tetragonal MgNb2Ni3 (space group P4/mmm), +1.6% biaxial strain in the (001) plane, other dimensions held | r²SCAN+rVV10 | D(E) averaged from about 0.2 eV below to about 0.2 eV above EF: 0.746 states/eV per atom
tetragonal Sc2S (space group P4/nmm), +0.75% biaxial strain in the (100) plane | r2SCAN | D(E) averaged from about 0.2 eV below to about 0.2 eV above EF: 0.717 states/eV per atom | strain energy: 0.951 meV atom⁻¹ | mean in-plane stress (negative in compression): 0.943 GPa
tetragonal Li4CuSi (space group P4/mmm), on the lattice of Au4CuSi | WC | D(E) averaged from about 0.2 eV below to about 0.2 eV above EF: 0.389 states/eV per atom
hexagonal YPd2In (space group P63/mmc), at 9 GPa | vdW-DF3-opt1 | D(E) averaged from about 0.2 eV below to about 0.2 eV above EF: 0.548 states/eV per atom
Ba2Zn2SiAl (space group P-6m2) | r²SCAN+SOC | D(E) averaged from about 0.2 eV below to about 0.2 eV above EF: 0.520 states/eV per atom
tetragonal MgY2Cu (space group P4mm), on the lattice of MgY2Ag | N12 | D(E) averaged from about 0.2 eV below to about 0.2 eV above EF: 1.319 states/eV per atom | Fermi velocity averaged over the Fermi surface: 2.753 10⁵ m/s | largest single-site spin moment (m_max): 0.000 μ_B
NbRh5 (space group Cmmm) | r2SCAN | D(E) averaged from about 0.2 eV below to about 0.2 eV above EF: 0.759 states/eV per atom
tetragonal ZrHfAg (space group P4/nmm), on the lattice of ZrTaAg | PBEsol | D(E) averaged from about 0.2 eV below to about 0.2 eV above EF: 1.178 states/eV per atom | direction-averaged Drude plasma frequency: 4.616 eV | ab-plane unscreened plasma frequency: 5.146 eV | intraband plasma energy for polarisation parallel to the c axis: 3.311 eV | ρ0λ averaged over transport directions: 8.552 10⁻¹⁶ Ω m² | basal-plane ρλ: 6.708 10⁻¹⁶ Ω m²